Computed values

formula & case & theory & remark & quadrupole coupling C_Q of ¹⁷O [MHz] \\
\hline
non-crystalline In–Ga–Zn oxide with [In]:[Ga]:[Zn] = 3:1:1 & O atom (bonded to 3 In at 2.07 to 2.11 Å), defect-free quenched configuration #8 & LAK on r2SCAN geometries & such values missed their lab check; a learned potential made the glass & 4.02 \\